Formula, Symmetry, Functional, Result
Bi3YLa2, Immm, r2SCAN+rVV10, 44 component of the elastic stiffness tensor in Voigt notation 20.1 GPa; 55 component of the elastic stiffness tensor in Voigt notation 59.8 GPa; 66 component of the elastic stiffness tensor in Voigt notation 20.7 GPa
Pd3Sc2Si2, Pbam, DFT (r2SCAN), 11 component of the elastic stiffness tensor in Voigt notation 200 GPa; 12 component of the elastic stiffness tensor in Voigt notation 106 GPa; 13 component of the elastic stiffness tensor in Voigt notation 108 GPa; 22 component of the elastic stiffness tensor in Voigt notation 266 GPa; 23 component of the elastic stiffness tensor in Voigt notation 96.3 GPa; 33 component of the elastic stiffness tensor in Voigt notation 246 GPa
terlinguaite (Hg2OCl), -, DFT (r2SCAN), 46 component of the elastic stiffness tensor in Voigt notation 5.4 GPa
AgRhF6, P21/c, DFT (r2SCAN), 11 component of the elastic stiffness tensor in Voigt notation 46.9 GPa; 12 component of the elastic stiffness tensor in Voigt notation 28.2 GPa; 13 component of the elastic stiffness tensor in Voigt notation 7.3 GPa; 22 component of the elastic stiffness tensor in Voigt notation 56.0 GPa; 23 component of the elastic stiffness tensor in Voigt notation 8.6 GPa; 33 component of the elastic stiffness tensor in Voigt notation 60.6 GPa
In4Pd5Sr2, Fmmm, DFT (r2SCAN), 11 component of the elastic stiffness tensor in Voigt notation 114 GPa; 12 component of the elastic stiffness tensor in Voigt notation 47.3 GPa; 13 component of the elastic stiffness tensor in Voigt notation 76.0 GPa; 22 component of the elastic stiffness tensor in Voigt notation 91.6 GPa; 23 component of the elastic stiffness tensor in Voigt notation 57.9 GPa; 33 component of the elastic stiffness tensor in Voigt notation 154 GPa
C4H18B10N2, C2/c, r2SCAN+rVV10, 46 component of the elastic stiffness tensor in Voigt notation -1.4 GPa
Al3Cu2PdSc3, P-62m, DFT (r2SCAN), 11 component of the elastic stiffness tensor in Voigt notation 177 GPa; 12 component of the elastic stiffness tensor in Voigt notation 57.7 GPa; 13 component of the elastic stiffness tensor in Voigt notation 100 GPa; 33 component of the elastic stiffness tensor in Voigt notation 114 GPa; 44 component of the elastic stiffness tensor in Voigt notation 84.4 GPa
WCu2O4, P-1, DFT (r2SCAN), 45 component of the elastic stiffness tensor in Voigt notation 0.0 GPa; 46 component of the elastic stiffness tensor in Voigt notation -0.7 GPa; 56 component of the elastic stiffness tensor in Voigt notation 2.5 GPa